Calculated properties

formula & symmetry & system & functional & remark & result \\
\hline
H/Si(001)-(2×1) (fully covered apart from the reacting sites) & - & band of the antisymmetric Si-H stretch of SiH3 bonded to Ge (2 modes per cell) at the reacting site after the step Si2H6(g) → SiH3* + SiH3* (at the two atoms of one dimer (bare Si and bare Ge)), 2.4 nm² surface cell & rev-vdW-DF2 & the product may have lower forms & intensity-weighted band centre (harmonic) 2150 cm-1 \\
amorphous SiO2 with a surface OH density of 4.1 nm⁻² & - & band of the bend of CH bonded to two C and Hf (the 5th highest in wavenumber of 5 such; 3 modes per cell) at the reacting site before the step O-H* + O-Hf(C5H5)(NMe2)2* → (O)2Hf(C5H5)(NMe2)* + HNMe2 (earlier: HfCp(NMe2)3 binds at O-H and loses NMe2 as HNMe2), 1.5 nm² surface cell & r2SCAN+rVV10 & such values missed their lab check in r2SCAN+rVV10; one small patch, and a learned potential made the glass & intensity-weighted band centre (harmonic) 822 cm-1; harmonic vibrational frequency upon H-to-D isotopic substitution 633 cm-1 \\
hydroxylated monoclinic HfO2(-111) with terminal and bridging OH densities of 2.3 and 2.3 nm⁻² respectively & - & gain peak (mostly the O-H stretch of hydrogen-bonded OH bonded to two Hf) in the infrared difference spectrum (after less before, reacting groups only, field normal to the surface, 20 cm-1 line width) of the step O-H* + SiMe3(NMe2) → O-SiMe3* + HNMe2, 1.3 nm² surface cell & r2SCAN+rVV10 & such values missed their lab check in r2SCAN+rVV10; the product may have lower forms & harmonic frequency ω 3254 cm-1 \\
amorphous Si3N4 at surface coverages of 4.3 nm⁻² for NH2 and 4.3 nm⁻² for NH & - & band of the rock of NH2 bonded to Si (the lower in wavenumber of 2 such; 4 modes per cell), 1.2 nm² surface cell & rev-vdW-DF2 & such values missed their lab check in r2SCAN+rVV10; one small patch, and a learned potential made the glass & intensity-weighted band centre (harmonic) 859 cm-1 \\
4H-SiC & P6_3mc & oxygen–gallium defect pair (O_{i}–Ga_{Si}), 4H polytype, charge +1, Cs symmetry, local vibrational mode: the highest of 3, mainly a stretch of C-O & PBEsol at r2SCAN's lattice & - & harmonic frequency ω 1317 cm-1 \\
corundum (Al2O3) & - & vacancy–nitrogen defect pair (Va_{Al}–N_{O}), charge +4, C1 symmetry, local vibrational mode: the 3rd highest of 3, mainly a stretch of O-N & HSE06 at r2SCAN's lattice & its lab check passed, but had no case like this & harmonic frequency ω 1079 cm-1 \\